Simulation summary

TiBi$_2$FeO$_6$ (R3) | HSE06 hybrid DFT | largest atomic spin magnetic moment 3.546 μ_B
C$_9$H$_9$NO$_2$ (P$\bar{1}$), (001) plane strained biaxially by -2.4% | rVV10 | strain-induced change in total energy 0.947 meV per atom | half-trace of the in-plane stress tensor (compression negative) -0.775 GPa